Calculated properties

| compound | case | method | remark | segregation energy from a substitutional site in bulk W (negative if bound) [eV] |
|---|---|---|---|---|
| Ti at the bcc W Σ9 (114)[1-10] symmetric tilt GB | solute swapped for a W atom 2.1 Å from the plane of the boundary, one per 0.85 nm² of boundary area | DFT-r2SCAN | this method missed its lab check | 0.27 |